Calculated properties

compound	space group	functional	result
tetragonal Mg₄ZnGa₃	P4/mmm, No. 123	r2SCAN	interband ε_2 at 0.5 eV 157; interband ε_2 at 0.75 eV 114; interband ε_2 at 1 eV 36; interband ε_2 at 1.25 eV 16; interband ε_2 at 1.5 eV 8.4; interband ε_2 at 2 eV 3.4
Ti4WRu5	P4/mmm	r2SCAN	interband ε_2 at 3 eV 30; interband ε_2 at 5 eV 15
monoclinic Sr₂Pd₂Si	C2/c, No. 15	r2SCAN	interband ε_2 at 0.5 eV 53; interband ε_2 at 0.75 eV 25; interband ε_2 at 1 eV 24; interband ε_2 at 1.25 eV 21; interband ε_2 at 1.5 eV 17; interband ε_2 at 2 eV 14
tetragonal LaNiSb	I4₁md, No. 109	r2SCAN	interband ε_2 at 3 eV 9.7; interband ε_2 at 5 eV 10
orthorhombic Zr₅Ru₆Sb	Immm, No. 71	r2SCAN	interband ε_2 at 0.5 eV 39; interband ε_2 at 0.75 eV 24; interband ε_2 at 1 eV 24; interband ε_2 at 1.25 eV 29; interband ε_2 at 1.5 eV 31; interband ε_2 at 2 eV 22
monoclinic Cu₇Al₃	C2/m, No. 12	r2SCAN	interband ε_2 at 0.5 eV 46; interband ε_2 at 0.75 eV 17; interband ε_2 at 1 eV 7.4; interband ε_2 at 1.25 eV 4.0; interband ε_2 at 1.5 eV 3.2; interband ε_2 at 2 eV 10
RhCu2Zn5	I4/mmm	r2SCAN	interband ε_2 at 3 eV 12; interband ε_2 at 5 eV 8.2
monoclinic La₅TaN₆	C2/m, No. 12	r2SCAN	interband ε_2 at 3 eV 4.7; interband ε_2 at 5 eV 9.1